formula, space group, functional, volume per atom [Å3/atom]
Tl₂AgBrCl₂, I4/mmm, r2SCAN, 30